According to r2SCAN, MgSc$_{2}$Ga$_{2}$O$_{7}$ (Pm, No. 6) has an incompressibility of 182 GPa.
According to r2SCAN, Zr3AlGe2Si3 (Fdd2) has an incompressibility of 123 GPa.
At the LDA level, CaHfO$_{3}$ (R$\bar{3}$, No. 148) shows an incompressibility of 150 GPa.
According to r2SCAN, Na$_{2}$PdPtCuAg (Cm, No. 8) has an incompressibility of 84 GPa.
According to r2SCAN, TlGdSe$_{2}$ (P6$_{3}$/mmc, No. 194) has an incompressibility of 42 GPa.
At the r²SCAN+rVV10 level, AgS2 (Pnnm) shows an incompressibility of 70 GPa.
According to r²SCAN+rVV10, Mg$_{8}$MoCd$_{7}$GaSn$_{15}$As$_{32}$ (P1, No. 1) has an incompressibility of 57 GPa.
At the r2SCAN level, Li2Ba2Mg2Al2GeSiN8 (P-4) shows an incompressibility of 117 GPa.
According to r2SCAN, ZnInAlTiN$_{4}$ (Pc, No. 7) has an incompressibility of 172 GPa.
According to r2SCAN, Th2NS (R-3m) has an incompressibility of 141 GPa.